First-principles data

formula & system & functional & remark & quadrupole coupling C_Q of ¹⁷O [MHz] \\
\hline
reduced-density amorphous InGaZnO4 (ρ = 5.24 g cm⁻³) & O atom (bonded to 2 In and 1 Ga; 2.55 Å from the defect) at an O vacancy holding one H (charge +1; as H on metal; the missing O was bonded to 1 In and 2 Zn; nearest metals Zn at 1.8 Å, In at 2.2 Å, Zn at 2.9 Å, Ga at 3.1 Å and Ga at 3.2 Å) & HSE06 on r²SCAN geometries & such values missed their lab check; a learned potential made the glass & 4.19 \\